DFT results

At the r²SCAN+D3(BJ) level, I2SSr2 (space group P-3m1, no. 164) shows an average electron effective mass of 0.59 m₀.